At the r2SCAN level, a Ga atom (bonded to 5 O; 2.95 Å from the defect) at interstitial H (charge -1; as a hydroxyl; nearest metals Ga at 2.5 Å, Zn at 2.6 Å, Ga at 2.7 Å, Zn at 2.8 Å and Ga at 3.0 Å) in amorphous Ga-Zn oxide (Ga:Zn = 5:1) (remark: not checked against measurements; a learned potential made the glass; metals trap two of the electrons; without the cell's charged background, about 0.2 eV higher per unit of positive charge; with the core hole its sign may differ) shows an initial-state chemical shift of the Ga 1s binding energy from its mean in the defect-free film of -0.02 eV and a defect-induced initial-state shift in the Ga 1s binding energy of the same atom of 0.02 eV.
According to r2SCAN molecular dynamics, the recoil ejection of O from the surface of pristine amorphous InGaZnO₄ surface (outward normal kick, O site with 1 O-Zn and 2 O-Ga bonds to the surface, 0.90 Å down from the uppermost atom, 1.16 nm² surface cell at 0 K) (remark: not checked against measurements; a learned potential made the glass) has an outward E_kin of O after escape (estimate for 8.014 eV recoil) of 0.23 eV and an outward E_kin of O after escape (estimate for 10.58 eV recoil) of 2.96 eV.
According to B3LYP-D4/C-PCM with 12 explicit outer waters, the aqueous species CaBr(H₂O)₆⁺ (singlet capped-octahedral complex) (remark: a species may have a lower form) has a mean distance from calcium to the coordinated bromine atoms of 3.283 Å, a mean Ca–O(aqua) distance of 2.434 Å, a number of H-bonds donated by the solute to the outer waters of 9 and a total number of HBs accepted from the outer solvating waters of 7.
According to r2SCAN, selenium incorporated on the oxygen sublattice (SeO) in orthorhombic lead zirconate (4f position, CN = 2 (Zr), average bond length 2.05 Å) has a Bader charge on Se for defect charge state q = +6 of 1.37 e, a Bader charge on Se for defect charge state q = 0 of -1.09 e, a Bader charge on Se for defect charge state q = -2 of -1.07 e and a Bader charge on Se for defect charge state q = -4 of -1.07 e.
At the PBEsol on HSE06 geometries level, the phosphorus-beryllium pair (P_N–Beᵢ) in hexagonal gallium nitride (charge +1, spin 1/2, about Cs symmetry, nucleus: Ga with 4 N at 1.94 to 2.09 Å and 1 Be at 2.40 Å, 2.4 Å from the atom with the most spin, mean of 2 alike) (remark: this charge is never the stable one) shows an e²qQ/h for ⁶⁹Ga of 29.0 MHz and a Voronoi atomic spin population ρ of 0.040 electrons.
At the rev-vdW-DF2 level, TiF on the Al-terminated (110) surface of Al₃Ti precovered with 10.7 C/nm² (periodic surface cell of 1.4 square nanometres) (remark: this method missed its lab check on clean surfaces; the surface itself rearranges; the layer has a lower arrangement that the search missed; may include a further rebuilding of the surface) shows an E_form (ref. Ti(s), HF(g), H₂(g)) of -3.76 eV.
According to HSE06 on r2SCAN geometries, an O vacancy with one H 2.6 Å away (charge 0; as H on metal; the missing O was bonded to 2 In and 1 Ga; the metals nearest to the vacant site are Ga at 1.9 Å, In at 2.3 Å, In at 2.3 Å, Ga at 3.0 Å and In at 3.4 Å) in amorphous In-Ga-O with In:Ga = 3:1 (remark: not checked against measurements; a learned potential made the glass; this form is never the stable one in HSE06) has a standard deviation of the full EPR spectrum due to In, Ga and H hyperfine splittings of 91.8 mT, a residual In, Ga and H hyperfine-induced ESR width without the dominant nucleus (SD of the full spectrum about its centre) of 26.5 mT and a normalized participation ratio of the spin density (~180-atom cell) of 0.028.
According to optB88-vdW//rev-vdW-DF2, the elementary step Si₃H₈* → SiH₃SiH₂* + SiH₃* over the Si termination of NbSi₂(10-12) in the presence of preadsorbed bromine (6.5 atoms/nm²) (periodic surface cell of 1.53 square nanometres) (remark: the same calculation in rev-vdW-DF2 missed its lab check on clean surfaces' barriers; the surface itself rearranges; an adsorbed state may be short-lived; the layer rearranges into a higher form than its reference, and a lower one may exist; only an estimate, as no saddle converged) has an activation barrier relative to the adsorbed reactant of 2.53 eV.
According to harmonic transition-state theory on r2SCAN+rVV10//rev-vdW-DF2, the reaction Ru(Me-amd)2* + H* → Ru(Me-amd)* + HMe-amd* on Al/Ru-terminated RuAl(110) (HMe-amd: N,N'-dimethylacetamidine, Me-amd: N,N'-dimethylacetamidinate) (remark: the same calculation in rev-vdW-DF2 missed its lab check on barriers; the saddle is only one stage's, and another may be higher; the barrier may be far too high, as the path may not begin at the reactant's lowest pose; DFT didn't follow the whole path; the slab's lower magnetic state isn't used) has a log10(k_f/s⁻¹) at 200 °C, per site at unit coverages of -12.3, a log10(k_f/s⁻¹) at 300 °C, per site at unit coverages of -7.8, a log10(k_f/s⁻¹) at 400 °C, per site at unit coverages of -4.6 and a common logarithm of the rate constant of the back reaction in s⁻¹ per site, at 300 °C and unit coverages of -0.5.
According to DD-r2SCAN, ruthenium incorporated on the gallium sublattice (RuGa) in zinc-blende gallium phosphide in F-43m, #216 (minimum-energy configuration at every charge state) (remark: not checked against measurements) has a relaxation volume (charge state +1, electron reservoir at the VBM) of -3.2 Å^3, a charge-state +1 relaxation volume, Fermi level pinned to the conduction band edge of -6.0 Å^3, a slope of defect formation energy vs. (001) biaxial tensile strain, charge state +1, Fermi level at VBM of 21 meV/% and a strain derivative of the defect formation energy under uniaxial tension along [110], charge state +1, Fermi level at the VBM of 10 meV/%.
According to r2SCAN-D4/SMD//B3LYP-D4 with no outer waters, the aqueous conversion of [Cu(NH3)3(H2O)3]³⁺ (octahedral, singlet) to [Cu(NH3)3(H2O)2]³⁺ (square pyramidal, singlet) (balanced by liquid water) (remark: not checked against measurements) has a Gibbs energy change under standard-state conditions at 25 °C of 7.8 kJ mol⁻¹.
According to HSE06+D3(BJ), an O dangling bond (backed by two Hf) with F in place of the O near the interface of amorphous HfO2 on monolayer MoS2 (at a depth of 1.2 Å in amorphous HfO₂ from interface 2) (remark: one site in one model; not checked against measurements) has a passivation reaction energy (negative if exothermic) exchanging atoms with F2 molecules and O2 molecules (Fermi level at mid-gap of monolayer MoS2) of -2.61 eV.
According to PBEsol on HSE06 geometries, the gallium-sulfur pair (GaSi–SC) in 4H-silicon carbide in P6₃mc, #186 (4H polytype, charge 0, spin 1/2, on the hexagonal site of C and the hexagonal site of Si, about C1 symmetry, nucleus: Ga with 3 C at 1.94 to 1.95 Å and 1 S at 2.28 Å, part of the defect, 3.63 Å from the atom with the most spin) (remark: may not be the lowest state of this charge; the cell is far too small for this state; sensitive to the k-mesh) has an e²qQ/h for ⁶⁹Ga of 66.8 MHz and a Voronoi atomic spin population ρ of 0.000 electrons.
According to DD-PBE0 on HSE06 geometries, manganese incorporated on the titanium sublattice (MnTi) in rutile titanium dioxide (charge -1, spin 2, about D2h symmetry, nucleus: Ti with 6 O at 1.89 to 2.00 Å, 2.9 Å from the atom with the most spin, mean of 2 alike) (remark: not checked against measurements) has a quadrupole coupling constant eQV_zz/h for titanium-47 of -20.9 MHz.
At the harmonic transition-state theory on rev-vdW-DF2 level, the decomposition of surface-bound H₂O₂ to surface-bound OOH and H on Ir(111) with 2.9 coadsorbed PF₃ per nm² (periodic surface cell of 1.03 square nanometres) (remark: this method missed its lab check on clean surfaces' barriers; may be too fast, as any rise to the separated fragments isn't counted; a reactant or product has no intact minimum; further bonds break past the saddle) shows a lg(k_fwd/s⁻¹) at 200 °C of 7.5, a lg(k_fwd/s⁻¹) at 300 °C of 8.4 and a lg(k_fwd/s⁻¹) at 400 °C of 9.0.
At the r2SCAN+rVV10 level, the etch step (*O)3Si(NH2) + HCl(g) → (*O)2SiCl(NH2) + *OH (HCl breaking the Si-O back bond) on (101) α-cristobalite SiO₂ bearing 4.9 NH₂ groups per nm² (lateral cell size: 1.63 nm²) (remark: the surface is metastable, as it has a lower form) shows a change in outward dipole moment per cell from the initial surface to the adsorbed products of -0.39 e Å.